Crystal, Space group, System, Theory, Result
trigonal In3Al3N5P, P3m1, "biaxially strained by +1.5% in the (0001) plane, cell otherwise fixed", DFT (PBEsol), E_strain 5.786 meV per atom; mean biaxial stress (tension positive) 4.340 GPa
hexagonal NaPt3Al, P6/mmm, "[0001] axis strained by +2%, remaining dimensions unchanged", PET-OMAD-S (machine-learned potential), E_strain 5.327 meV per atom; uniaxial stress (tension positive) 4.951 GPa